DFT results

| Compound | Symmetry | Case | Functional | Remark | Anharmonic fundamental wavenumber (along this mode alone) [cm-1] | Anharmonic first-overtone wavenumber [cm-1] | Anharmonic fundamental wavenumber (with D in place of H) [cm-1] | Anharmonic H/D wavenumber ratio | Anharmonic change of the wavenumber (from the harmonic one) [%] |
|---|---|---|---|---|---|---|---|---|---|
| h-BN | P63/mmc | Mg on B's site next to interstitial H, at the measured lattice, charge +1, C1 but nearly Cs symmetry, local vibrational mode: the only one, mainly a stretch of N-H | r2SCAN | - | 3275 | 6391 | 2426 | 1.350 | -4.5 |
| zinc-blende aluminum arsenide | F-43m | (Be_Al + H_i) complex, charge 0, C3v symmetry, local vibrational mode: the highest of 5, mainly a stretch of As-H | r2SCAN | the neighbours' giving way would lower it by roughly 2% | 2061 | 4096 | 1474 | 1.398 | -2.4 |